Formula; Symmetry; Case; Theory; Remark; Result; measured
RbCdAs; P63/mmc; -; r²SCAN; -; "shear modulus 19 GPa; Young's modulus 46 GPa"; -
Na2BaNiAl20TiO35; P-1; -; r²SCAN; -; "largest atomic moment 1.63 μB; magnetisation 0.00 T; lead of parallel spins over the best other order -2 meV per magnetic atom"; -
ordered Ge0.125Si0.875; P63mc, no. 186; start: r²SCAN; G0W0@r2SCAN; -; "least direct gap by G0W0 from r2SCAN 0.95 eV; excess of the least direct gap over the band gap by G0W0 from r2SCAN 0.00 eV"; -
ZrPtIn; F-43m, no. 216; -; r²SCAN; -; net moment 0.32 μB/atom; -
TiWMnCo3Ge3; Pmn21, no. 31; (010)-oriented surface; r²SCAN; on (010), next to Co and Mn; energy of NH3's fragments side by side in r2SCAN -1.33 eV; -
Pb4Al2O7; P-3, no. 147; -; HSE06; -; calculated least direct gap 3.57 eV; -
RbCaAgSnO4; P21/m, no. 11; (001)-oriented surface; r²SCAN; -; surface energy 0.59 J/m2; -
CaSi4O9; C2/m, no. 12; -; r²SCAN; -; volume 13.0 Å³/atom; -
TaGaSi; Fdd2, no. 43; (110)-oriented surface; r²SCAN; -; work function 4.48 eV; -
Ti6C5Sb; P-3m1, no. 164; -; r²SCAN; -; energy of formation -0.89 eV/atom; -
V7Mn6Fe2; P2/m, no. 10; -; r²SCAN; -; volume 13.0 Å³/atom; -
Ti5Re24; I-43m; no spin; r²SCAN; -; "density 17.70 g/cm³; cohesive energy 7.31 eV/atom; states at Fermi level 0.868 per eV per atom"; -
Hf8O15; P1, no. 1; (001)-oriented surface; r²SCAN; may be polar; surface energy 1.59 J/m2; -
wurtzite manganese selenide; -; -; r2SCAN+rVV10; -; "largest atomic moment 4.24 μB; magnetisation 0.00 T; lead of parallel spins over the best other order -131 meV per magnetic atom"; -
B2S3 (boron sulfide); C2/m, no. 12; -; optB86b-vdW; -; density 2.17 g/cm³; B2S3 (phase not stated): density = 1.93 g/cm³
Sr2SbAs3O12; P63/mcm, no. 193; -; r2SCAN+U, scaled to measurement; relaxed in a mixed state, so perhaps too high; energy of Mn²⁺'s emission from r2SCAN+U 2.48 eV; -
palmierite-type strontium phosphate; -; (0001)-oriented surface, against: SiC; band alignment (HSE06, as a correction to r2SCAN); -; "barrier for electrons from cubic SiC by HSE06 6.39 eV; barrier for holes from cubic SiC by HSE06 -1.22 eV; limiting barrier from cubic SiC by HSE06 at the most stable face -1.22 eV"; -
ordered TiOs2Sn0.5Ge0.5; P4/mmm, no. 123; (112)-oriented surface; r²SCAN; -; surface energy 2.31 J/m2; -
LiSb(BO3)2; R-3, no. 148; -; HSE06; -; net moment 0.00 μB/atom; -
Rb2Cd2BrCl5; Pmc21; -; HSE06; -; "calculated least direct gap 3.36 eV; calculated band gap with spin-orbit coupling 3.33 eV"; -
Sr3Fe2O5F2; I4/mmm, no. 139; -; r2SCAN+U; -; "density 5.05 g/cm³; energy above competing phases 19 meV/atom"; -
InAlO3; P63/mmc, no. 194; carriers: electrons; HSE06 with spin-orbit coupling where it matters, over all directions; -; mean electron mass 0.30 m_e; -
W(AsO3)(AsO4); C2, no. 5; species: O2, start: crystal; r2SCANh; -; mass that the first step gives off as O2 3.6 %; -
La23RuO24(O2)12; Pm, no. 6; -; PBE0; -; volume 15.4 Å³/atom; -
CeOs2; Fd-3m; (100) surface; r²SCAN; -; work function 3.60 eV; -
Sc2HfN3; P4/nmm, no. 129; -; LAK; -; energy of formation -1.99 eV/atom; -
Ti4SiN3; P63/mmc, no. 194; -; r²SCAN; -; net moment 0.00 μB/atom; -
AlSiTe3; P-31m; -; r2SCAN+D4; -; net moment 0.00 μB/atom; -
Y3Zr4O12F; R3, no. 146; -; HSE06; -; calculated band gap 5.93 eV; -
LuY5ZrN6F2; R3m, no. 160; -; r2SCAN+rVV10; -; energy of formation -2.43 eV/atom; -
CsHf8N10; R-3m, no. 166; -; r2SCAN+rVV10; -; net moment 0.00 μB/atom; -
Zn19Sn(CN2)20; P1, no. 1; (1-10)-oriented surface; r²SCAN; -; surface energy 0.36 J/m2; -